Computed values

ZnSeTe (Te fraction 0.625)–Hg0.3125Cd0.5625Mg0.125S heterointerface on a (001) InP substrate
functional: HSE06+SOC
conduction-band edge of Hg0.3125Cd0.5625Mg0.125S above that of ZnSe0.375Te0.625: -1.170 eV
valence-band edge of ZnSe0.375Te0.625 above that of Hg0.3125Cd0.5625Mg0.125S: 0.979 eV
calculated band gap of ZnSe0.375Te0.625: 1.857 eV
calculated band gap of Hg0.3125Cd0.5625Mg0.125S: 1.665 eV

AgInO2(01-12) (R-3m) covered by RuAl2(111) (Fddd)
functional: r²SCAN+rVV10
W_sep: 2.10 J/m^2
shortest nearest-neighbour distance across the interface: 1.77 angstrom
interface dipole Δ: -0.42 eV

SrTl(110) (Pm-3m) covered by HfSi2(021) (Cmcm)
functional: r²SCAN+rVV10
W_sep: 1.60 J/m^2
shortest nearest-neighbour distance across the interface: 2.60 angstrom
contact potential: 1.81 eV

NbSe2/single-layer BiOI junction
functional: r²SCAN+rVV10
unrelaxed separation energy per unit area: 0.241 J/m^2
vertical distance between the monolayer and the surface: 3.555 angstrom
WF of the contact: 5.778 eV
ΔE_vac on adding the sheet: -0.141 eV

SrTl(110) (Pm-3m) covered by NdSe(100) (Fm-3m)
functional: r²SCAN+rVV10
W_sep: 0.78 J/m^2
shortest nearest-neighbour distance across the interface: 3.05 angstrom
contact potential: -0.61 eV

Re2P contact to InGaP2(001)
functional: r²SCAN with HSE06 band edges
remark: this method failed its lab check
electron injection barrier: 0.84 eV
hole injection barrier: 0.90 eV

LaYO3 deposited on GaN
functional: r²SCAN with hybrid band edges
remark: a learned potential made the glass; this method failed a lab check: barrier for electrons
CBO (barrier for electrons): 1.65 eV

InGaSb2(100) (P-4m2) [zincblende (110)]/CdZnTe2(100) (P-4m2) [zincblende (110)] junction
functional: r²SCAN+rVV10 with dielectric-dependent hybrid r²SCAN band edges
remark: not checked against measurements
valence-band edge of InGaSb2 above that of CdZnTe2: 0.93 eV
conduction-band edge of InGaSb2 above that of CdZnTe2: -0.82 eV

SrIn2O4(001) (Pnma) covered by PbBr2(100) (Pnma)
functional: r²SCAN+rVV10
W_sep: 1.00 J/m^2
shortest nearest-neighbour distance across the interface: 2.18 angstrom
interface dipole Δ: 0.83 eV

R-3 CaSnF6(01-12) on P63/mmc LiNbO2(0001)
functional: r²SCAN+rVV10 with HSE06 band edges
valence-band edge of CaSnF6 above that of LiNbO2: -6.45 eV
conduction-band edge of CaSnF6 above that of LiNbO2: -0.84 eV

ScNi2Ga on AlGaN2(000-1)
functional: r2SCAN
interfacial energy per unit area (γ_int): 0.40 J/m^2

R-3m Bi(01-15) on P4/nmm BaHBr(001)
functional: r²SCAN+rVV10
remark: this method failed a lab check: work of separation
W_sep: 0.24 J/m^2

GaTe/HfNCl van der Waals heterostructure
functional: HSE06 with r²SCAN's spin-orbit shift
calculated band gap of HfNCl: 3.373 eV
calculated band gap of GaTe: 2.105 eV

FeF2(101) (P42/mnm) covered by MoO2(100) (P42/mnm)
functional: r²SCAN+rVV10
remark: this method failed a lab check: work of separation
W_sep: 1.99 J/m^2

MoS2(0001) (P63/mmc)/CaTe(100) (Fm-3m) junction
functional: r²SCAN+rVV10 with HSE06 band edges
valence-band edge of MoS2 above that of CaTe: -0.83 eV
conduction-band edge of MoS2 above that of CaTe: -1.40 eV

Ag(111)/HfO2(001) (tetragonal zirconia structure) stack
functional: r²SCAN+rVV10 with HSE06 band edges
electron injection barrier: 1.50 eV

GaNbO4 deposited on GaN
functional: r²SCAN with hybrid band edges
remark: a learned potential made the glass
VBO (barrier for holes): 1.312 eV

monolayer InSe on HfSiS
functional: r²SCAN+rVV10 with HSE06 band edges
remark: this method failed a lab check: a barrier's change between two contacts, against spectra
electron injection barrier: 0.647 eV
hole injection barrier: 1.765 eV

BN(110) (F-43m)/AgInTe2(110) (I-42d) junction
functional: r²SCAN+rVV10 with HSE06 band edges
valence-band edge of BN above that of AgInTe2: -2.40 eV
conduction-band edge of BN above that of AgInTe2: 2.60 eV

Cmcm Pd3Te2(010) on I-42d ZnGeAs2(110)
functional: r²SCAN+rVV10
remark: this method failed a lab check: work of separation
W_sep: 1.32 J/m^2

Hf(0001)/SnO(001) (litharge type) stack
functional: r²SCAN+rVV10
interface distance d_int: 2.55 angstrom

Na2O(110) (Fm-3m) covered by Cu3NbS4(110) (P-43m)
functional: r²SCAN+rVV10
W_sep: 0.98 J/m^2
shortest nearest-neighbour distance across the interface: 1.83 angstrom
interface dipole Δ: 3.32 eV

SrV2O6(001) (Pnma) covered by HoMg(100) (Pm-3m)
functional: r²SCAN+rVV10
shortest nearest-neighbour distance across the interface: 2.10 angstrom
interface dipole Δ: -1.54 eV

LuVO4(110) (I41/amd) covered by HfS3(001) (P21/m)
functional: r²SCAN+rVV10
W_sep: 0.25 J/m^2
shortest nearest-neighbour distance across the interface: 2.91 angstrom
interface dipole Δ: -0.28 eV